DFT results

At the DFT (r2SCAN) level, the Ta–Y antisite pair in TaY₆O₁₂ (R3̄) (charge: 0) shows an energy cost of swapping two nearby atoms of 1.17 eV.
At the DFT (r2SCAN) level, Ni₅Mn(131) surface (Cmmm) (terminated by Ni5Mn over Ni5Mn) shows a directionally averaged tensile surface stress of 1.7 N/m.
According to r²SCAN+rVV10 with HSE06 band edges, a carbon-on-phosphorus substitution (C_P) in In₅Ba₂P₅ (Pnma) (4c position, (x, y, z) = (0.3, 0.25, 0.12), growth chemical potentials minimizing the defect's E_form) has a formation energy for E_F in the middle of the band gap of 2.37 eV.
According to r²SCAN with HSE06 band edges, a manganese-on-terbium substitution (Mn_Tb) in tetragonal terbium phosphate has a ZPL energy for electron capture by the 0 charge state of 6.20 eV, a lattice reorganization energy λ (e⁻ capture, initial q = 0) of 1.46 eV, a mean energy of the phonons coupled to electron capture by a center of charge 0 of 70 meV, a S (Huang–Rhys, lower bound) for e⁻ capture at q = 0 of 20.8, a classical barrier for nonradiative electron capture in the 0 charge state of 3.82 eV and a luminescence band maximum for radiative capture of an electron by the defect with charge 0 of 4.73 eV.